Calculated properties

formula; symmetry; system; method; remark; result
Nd2Tb4O8(O2); C2/m; -; r²SCAN; -; heat of formation -3.52 eV/atom
Cu1 Ge1 Ni1 O4; Imma; (001) face; r2SCAN+U; -; ionization potential 6.80 eV
Co8 Pd1; I4/mmm; double counting: fixed, bands: r2scan, kelvin: 600; r2SCAN+DMFT at 600 K with a fixed double counting, paramagnetic; -; "Eg (DMFT, paramagnetic) 0.0 eV; max. long-lived local moment mz (DMFT, PM phase) 0.68 μ_B; largest equal-time local moment along one axis in DMFT 1.58 μ_B"
GeVO4; P-1; -; r2SCAN+U; -; net magnetic moment μ 0.00 μ_B/atom
Mg2 Pd1 Pt1; P4/mmm; -; r²SCAN; -; heat of formation -0.82 eV/atom
Ba1 O6 Ti1 Y2; R3; -; r²SCAN; -; "ρ_calc 5.57 g/cm^3; energy above the convex hull of competing phases 67 meV atom⁻¹; E_coh 6.77 eV/atom"
Ge2 Mg5 P10 Sn3; Pna2₁; -; r²SCAN; -; "ρ_calc 3.25 g/cm^3; energy above the convex hull of competing phases 6 meV atom⁻¹; E_coh 3.40 eV/atom"
Nb2 S2 Se1; C222₁; -; r2SCAN+rVV10; -; "ρ_calc 5.71 g/cm^3; energy above the convex hull of competing phases 5 meV atom⁻¹; E_coh 5.73 eV/atom"
F6 Nb1 Sn1; Immm; -; r2SCAN+rVV10; -; net magnetic moment μ 0.00 μ_B/atom
Fe3 O8 Ra2; I-42m; -; HSE06; -; average volume per atom 19.3 Å³/atom
Ge3 Mg1 Mn4; P6₃/mmc; -; r²SCAN; -; "ρ_calc 6.29 g/cm^3; energy above the convex hull of competing phases 70 meV atom⁻¹; E_coh 3.44 eV/atom; density of states at the Fermi level 0.41 per eV per atom"
Co8 Ga1 Mn8 Ti15; R3m; -; r²SCAN; -; heat of formation -0.26 eV/atom
Ca6 Li1 Ni3 O12; R32; -; r²SCAN; the magnetic order is undecided; "site magnetic moment (max.) 1.89 μ_B; net magnetization 0.14 T; energy of the lowest non-ferromagnetic order relative to the ferromagnetic state -3 meV per magnetic atom"
LiSrCuSnSe4; I-4; (110) surface; r2SCAN+rVV10; may be polar; specific surface energy 0.58 J/m²
Be3 Co1 Pt4; P4/mmm; -; r²SCAN; -; incompressibility 222 GPa
O3 V1 Zr1; R3c; -; HSE06; -; average altermagnetic splitting ⟨ΔE⟩ from HSE06 0.021 eV
hollandite-type MnO₂; -; (110) face; r2SCAN+U; -; ionization potential 7.64 eV
O4 Sn2 W1; Pbcn; -; r2SCAN+rVV10; -; net magnetic moment μ 0.00 μ_B/atom
Cu1 O4 Y2; Cmce; -; r2SCAN+U; -; average volume per atom 12.6 Å³/atom
In4 Mg3 Te9; C2; light: sun, lifetime: 1, gap: HSE06, bands: semilocal; AMSET (on r2SCAN's bands); -; "electron mobility in the cell 214.1 cm²/(V s); μh in the photovoltaic cell 53.2 cm²/(V s)"
Ti2Fe3Al; R-3m; double counting: fixed, bands: pbesol, kelvin: 600; PBEsol+DMFT at 600 K with a fixed double counting, paramagnetic; -; "Eg (DMFT, paramagnetic) 0.0 eV; ratio of the DMFT effective mass to the band mass 2.27; linear specific-heat coefficient γ (DMFT, per f.u.) 78.4 mJ/(mol K²); max. long-lived local moment mz (DMFT, PM phase) 0.89 μ_B; largest equal-time local moment along one axis in DMFT 1.93 μ_B"
MnFeGe2; Cmmm; -; r²SCAN; -; "ρ_calc 7.17 g/cm^3; energy above the convex hull of competing phases 54 meV atom⁻¹; E_coh 3.98 eV/atom; density of states at the Fermi level 0.40 per eV per atom"
Cu1 O5 Sb2 Sr1; P-1; -; r²SCAN; -; theoretical minimum direct band gap 1.19 eV
Au1 F6 Y1; P4/mnc; -; r2SCAN+rVV10; -; heat of formation -2.84 eV/atom
O1 Se1; Fmm2; -; r2SCAN+rVV10; -; "ρ_calc 4.96 g/cm^3; energy above the convex hull of competing phases 326 meV atom⁻¹; E_coh 3.01 eV/atom; density of states at the Fermi level 0.30 per eV per atom"
C2 Sr5 Te1; Cm; -; r²SCAN; -; "site magnetic moment (max.) 0.10 μ_B; net magnetization 0.02 T; absolute value of the spin polarization at EF 43 %"
Ba4 Bi1 Fe5 O13; P6₃mc; -; r²SCAN; -; heat of formation -2.12 eV/atom
Cd1 Co2 S3; Cc; -; r²SCAN; -; "ρ_calc 4.47 g/cm^3; energy above the convex hull of competing phases 31 meV atom⁻¹; E_coh 3.81 eV/atom"
Li2PO3F; R-3; -; r²SCAN; -; heat of formation -2.63 eV/atom
CrAgIn8; P4/nmm; -; r²SCAN; -; "site magnetic moment (max.) 3.23 μ_B; net magnetization 0.00 T; absolute value of the spin polarization at EF 0.00 %"
Ag10W3O14; P2; -; HSE06; -; "theoretical minimum direct band gap 1.66 eV; theoretical Eg (with SOC) 1.60 eV; ρ_calc 7.21 g/cm^3; energy above the convex hull of competing phases 53 meV atom⁻¹"
ScTa6Ge; P4/nmm; -; r²SCAN; the magnetic order is undecided; net magnetic moment μ 0.00 μ_B/atom